Simulation summary

HSE06 predicts that Sr2ZnAl3(0 1 0) surface [Cm, monoclinic] (d_slab = 9.4 Å) has a computed energy band gap of 0.0 eV.
PBEsol gives MnFe7(1 0 0) surface [Cmmm, orthorhombic] (d_slab = 5.6 Å) a work function Φ of 4.0 eV.
HSE12 predicts that NbW2Mo(1 1 0) surface [F-43m, cubic] (d_slab = 9.0 Å) has a work function Φ of 4.7 eV.
vdW-DF3-opt2 predicts that Ca3Ir2Ge4 [C2/m, monoclinic] has a density of states N(E) averaged over approximately EF ± 0.2 eV of 0.428 states/eV per atom.
MACE-MPA-0 (machine-learned potential) gives ZrAg5 [C2/m, monoclinic] a bulk elastic modulus of 91 GPa.
r2SCAN+D3(BJ) predicts that a Cl dopant on a Br site (ClBr) in YHBrI [P6_3mc, hexagonal] (1-in-8 replacement) has a computed largest energy gap near the Fermi level of 3.541 eV and a computed occupied-unoccupied gap of 3.541 eV.
r2SCAN predicts that Mg2Y6C(0 0 1) surface [C2/m, monoclinic] (d_slab = 11.4 Å) has a work function Φ of 3.8 eV.
r2SCAN gives a (110)-oriented film of Cs2CrF6 (t ≈ 13 Å, outermost F atoms replaced with H) (remark: doubtful: the smearing may have much effect on the result) an ionisation energy of 5.7 eV.
r2SCAN predicts that HfPd2Au(1 1 0) surface [P4/mmm, tetragonal] (d_slab = 12.1 Å) has a surface energy σ of 1.4 J/m^2.
r2SCAN gives Ta6Ga5 [P6_3/mmc, hexagonal] a lattice parameter a of 8.881 Å and a c of 5.445 Å.
r2SCAN gives a W dopant on a Ga site (WGa) in Ga2S2Te [I4_1md, tetragonal] (1-in-16 replacement) a computed occupied-unoccupied gap of 0.645 eV.
HSE06 gives FePd4Ni7 [P2/m, monoclinic] a net magnetic moment μ of 0.9 μB per atom.